With RPBE//rev-vdW-DF2, we obtain for the reaction Al(acac)(CH3)2* → Al(acac)(CH3)* + CH3* on Mo(111) (acac: acetylacetonate) an activation barrier from the adsorbed reactant of 0.57 eV and an energy of the transition state relative to the gas-phase reactant of -0.58 eV. With rev-vdW-DF2, we obtain for the ring-opening step cyclo[C(CH2CH3)(O)CHCCCH]* -> CH3CH2C(O)CHCCCH* on the Ir(100) surface (remark: this method missed its lab check) an activation barrier from the adsorbed reactant of 1.00 eV. Calculations on the surface reaction N2O_ads → NO_ads + N_ads on Ru(0001) with 5.9 × 10¹⁴ cm⁻² of preadsorbed Cl (supercell area of 1.02 nm²) with r²SCAN+rVV10//rev-vdW-DF2 (remark: the same calculation in rev-vdW-DF2 missed its lab check on clean surfaces' barriers) yield an activation barrier from the adsorbed reactant of 0.22 eV, a reverse activation barrier from the separately adsorbed products of 2.23 eV, an energy of the transition state relative to the gas-phase reactant of -0.57 eV and an energy of the transition state less that on the clean surface, both relative to the gas of 0.80 eV. With RPBE//rev-vdW-DF2, we obtain for adsorbed SiI3OH splitting into adsorbed SiI3 and OH on tetragonal MoSi2(110) with Mo/Si termination an activation barrier from the adsorbed reactant of 1.14 eV and an energy of the transition state relative to the gas-phase reactant of -0.18 eV.